We ran r²SCAN on Co3Ir3Rh3TaV2 [#2] and found that its mean interatomic distance between tantalum and its 12 nearest neighbouring atoms is 2.662 angstrom.